{"compound": "SrYO", "space_group": "No. 12", "method": "DFT-HSE06", "remark": "doubtful: it includes the strain energy of another functional's geometry", "enthalpy of formation [eV per atom]": -2.01}
{"compound": "Cs2UI5Br", "space_group": "I4mm", "method": "DFT-PBEsol", "enthalpy of formation [eV per atom]": -1.41}
{"compound": "La2Y2Sb3Bi", "space_group": "No. 139", "method": "DFT-r2SCAN", "enthalpy of formation [eV per atom]": -1.38}
{"compound": "NiAu2Zn3", "space_group": "No. 123", "method": "DFT-PBEsol", "enthalpy of formation [eV per atom]": -0.23}
{"compound": "Co3Pd2", "space_group": "P63/mmc", "method": "DFT-r2SCAN", "enthalpy of formation [eV per atom]": 0.06}
{"compound": "ScIrO4", "space_group": "P21/c", "method": "MS-PBEl", "remark": "doubtful: it includes the strain energy of another functional's geometry", "enthalpy of formation [eV per atom]": -1.74}
{"compound": "In5CP4", "space_group": "No. 87", "method": "DFT-PBEsol", "enthalpy of formation [eV per atom]": 0.32}
{"compound": "ThRh2B2C", "space_group": "No. 139", "method": "MACE-MPA-0 (machine-learned potential)", "enthalpy of formation [eV per atom]": -0.69}
{"compound": "CoSi", "space_group": "P21/c", "method": "DFT-PBEsol", "enthalpy of formation [eV per atom]": -0.70, "experiment": "CoSi (P213): formation enthalpy -100 kJ/mol (298 K)"}
{"compound": "NbTa8", "space_group": "No. 139", "method": "MACE-MPA-0 (machine-learned potential)", "enthalpy of formation [eV per atom]": 0.00}
{"compound": "Pd8AgZn2", "space_group": "No. 71", "method": "DFT-HSE06", "remark": "doubtful: it includes the strain energy of another functional's geometry", "enthalpy of formation [eV per atom]": -0.29}
{"compound": "Zr2TaFe", "space_group": "No. 99", "method": "DFT-r2SCAN", "enthalpy of formation [eV per atom]": 0.03}
{"compound": "Ir2AuZn3", "space_group": "No. 123", "method": "PET-OMat-S (machine-learned potential)", "enthalpy of formation [eV per atom]": -0.19}
{"compound": "Cu5Ag4", "space_group": "I4/mmm", "method": "DFT-PBEsol", "enthalpy of formation [eV per atom]": 0.09}
{"compound": "PdAgZn2", "space_group": "Fm-3m", "method": "TM", "remark": "doubtful: it includes the strain energy of another functional's geometry", "enthalpy of formation [eV per atom]": -0.30}
{"compound": "Mg2Sc2RhAg3", "space_group": "No. 139", "method": "DFT-HSE06", "enthalpy of formation [eV per atom]": -0.44}
{"compound": "zeta′-Au5Sn", "method": "DFT-PBEsol", "enthalpy of formation [eV per atom]": -0.06, "experiment": "formation enthalpy -34.8 kJ/mol (ζ′, hcp)"}
{"compound": "HfTaNiSi2", "space_group": "C2/m", "method": "PET-OMat-S (machine-learned potential)", "enthalpy of formation [eV per atom]": -0.75}
{"compound": "Ta2Nb2C5", "space_group": "Cm", "method": "LAK", "remark": "doubtful: it includes the strain energy of another functional's geometry", "enthalpy of formation [eV per atom]": -0.19}
{"compound": "Ru4Rh3", "space_group": "No. 176", "method": "DFT-PBEsol", "enthalpy of formation [eV per atom]": 0.00}
{"compound": "La2Sc2HfZrPt4", "space_group": "No. 21", "method": "vdW-DF-cx", "enthalpy of formation [eV per atom]": -0.95}
{"compound": "Ga3Al2P4Sb", "space_group": "No. 44", "method": "PET-OMat-S (machine-learned potential)", "enthalpy of formation [eV per atom]": -0.39}
{"compound": "BeZn2CdSeTe3", "space_group": "No. 8", "method": "SG4", "enthalpy of formation [eV per atom]": -0.35}
{"compound": "Rb2InBiI6", "space_group": "No. 225", "method": "PET-OMat-S (machine-learned potential)", "enthalpy of formation [eV per atom]": -0.98}
{"compound": "Hf2SSe3", "space_group": "P21/m", "method": "rVV10", "enthalpy of formation [eV per atom]": -1.38}
{"compound": "HfSn2S2Te3Se", "space_group": "Cm", "method": "rev-vdW-DF2", "enthalpy of formation [eV per atom]": -0.60}
{"compound": "NaSr2O6I", "space_group": "No. 225", "method": "DFT-PBEsol", "enthalpy of formation [eV per atom]": -1.76}
{"compound": "BaPd2Au", "space_group": "R-3m", "method": "r2SCAN+SOC", "enthalpy of formation [eV per atom]": -0.57}
{"compound": "NiAl2Ru2", "space_group": "No. 83", "method": "DFT-r2SCAN", "enthalpy of formation [eV per atom]": -0.55}
{"compound": "CdAt2", "space_group": "No. 166", "method": "r2SCAN+D3(BJ)", "enthalpy of formation [eV per atom]": -0.79}
{"compound": "tetragonal Heusler FeRh2Sn", "method": "DFT (LDA)", "remark": "doubtful: it includes the strain energy of another functional's geometry", "enthalpy of formation [eV per atom]": -0.22}
{"compound": "In3ScO6", "space_group": "R-3", "method": "revTPSS", "remark": "doubtful: it includes the strain energy of another functional's geometry", "enthalpy of formation [eV per atom]": -2.05}